compound; space group; system; functional; remark; substitution energy [eV]
ZnGa4Al5; P-1, #2; substitutional Si impurity at the Ga site (SiGa) (site 2 of 2), 1 in 20; MACE-MPA-0 (machine-learned potential); doubtful; 0.47
MnIr3Al2; P-3m1, #164; substitutional Ge impurity at the Al site (GeAl), 1 in 12; DFT-PBEsol; -; 1.56
Cr3Ge; Pm-3n; Pt substituting for Ge, 1 in 8; DFT-r2SCAN; -; 0.52
Rh3AuZn4; Pmmm, #47; substitutional Al impurity at the Zn site (AlZn) (next to 4 Au and 4 Rh), 1 in 16; r2SCAN+rVV10; -; -1.06
HgCr2Se4; I4_1/amd, #141; substitutional Ag impurity at the Hg site (AgHg), 1 in 4; r2SCAN+rVV10; doubtful: it includes the strain energy of another functional's geometry; 0.37
La2Cu9Mn3P7; P-6, #174; substitutional As impurity at the P site (AsP) (next to 3 Cu and 6 Mn), 1 in 14; PET-OMat-S (machine-learned potential); not the ground state; 0.51
chalcopyrite ZnGeSb2; -; substitutional Te impurity at the Sb site (TeSb), 1 in 16; SOGGA11; doubtful: it includes the strain energy of another functional's geometry; 0.05
MgHgS2; Cm; Cu substituting for Mg (site 2 of 2), 1 in 8; DFT-r2SCAN; -; 3.35
Hf3Te2; I4/mmm, #139; substitutional Sn impurity at the Hf site (SnHf) (10-fold site), 1 in 15; optB88-vdW; doubtful: it includes the strain energy of another functional's geometry; 1.21
Sn3Ge13; Cm; Al substituting for Sn (site 3 of 3), 1 in 6; DFT-HSE06; doubtful: it includes the strain energy of another functional's geometry; 0.09
La2PtAuZn4; Amm2; Ni substituting for Pt, 1 in 4; DFT-PBEsol; -; 1.42
CaCuPtGe2; I-4m2; Sr substituting for Ca, 1 in 5; DFT-r2SCAN; -; 0.06
Mg3Ag2Al7; R-3m, #166; substitutional Ge impurity at the Al site (GeAl) (7-fold site), 1 in 28; DFT-HSE06; -; 0.18
orthorhombic Ba2SiO4; Pnma, #62; substitutional Sc impurity at the Ba site (ScBa) (20-fold site), 1 in 8; DFT-PBEsol; -; 2.11
Ag3Cu2; P4mm, #99; substitutional Pd impurity at the Cu site (PdCu) (site 4 of 4), 1 in 16; r2SCAN+SOC; doubtful: it includes the strain energy of another functional's geometry; -0.52
Y2Pt4NiGa3; C222, #21; substitutional Au impurity at the Pt site (AuPt) (site 2 of 3), 1 in 12; DFT-PBEsol; -; 0.92